GGA-PBE predicts that neutral Al_Ni in NiAl7 (space group #2) (32-atom cell, Ni-rich) (remark: doubtful: it includes the strain energy of another functional's geometry) has a ΔEf of 1.07 eV.